DFT (PBEsol) run on ordered W0.5Mo0.5Si2 (P2_1/m, no. 11) finished: density of states within about 0.4 eV of the Fermi energy = 0.126 states/eV per atom
DFT-LDA run on Zr3PtS4Te4 (Pm) finished: density of states within about 0.4 eV of the Fermi energy = 0.239 states/eV per atom
r2SCAN+rVV10 run on ordered Hf0.5Zr0.5N (P4/mmm, no. 123), B(N) (next to 2 Hf and 4 Zr), 1/16 substitution finished: density of states within about 0.4 eV of the Fermi energy = 0.296 states/eV per atom
rSCAN run on TaMoCN (P-6m2, no. 187) finished: density of states within about 0.4 eV of the Fermi energy = 0.414 states/eV per atom
MS2 run on Fe3Co4Ni5 (Pmm2, no. 25), Au(Co) (site 1 of 4), with 25% gold finished: density of states within about 0.4 eV of the Fermi energy = 0.569 states/eV per atom, spin polarization around the Fermi energy = -41.64 %, net μ_spin per cell = 17.11 μB, maximum spin magnetic moment on a single atom = 3.052 μB
r2SCAN meta-GGA run on Mo (Im-3m, no. 229) finished: density of states within about 0.4 eV of the Fermi energy = 0.570 states/eV per atom
r2SCAN meta-GGA run on ReRuB4 (P-6m2), neutral C interstitial, 24-atom cell finished: density of states within about 0.4 eV of the Fermi energy = 0.221 states/eV per atom
DFT (PBEsol) run on NiPd2Co (P-6m2) finished: density of states within about 0.4 eV of the Fermi energy = 1.361 states/eV per atom, spin polarization around the Fermi energy = -70.51 %, maximum spin magnetic moment on a single atom = 1.998 μB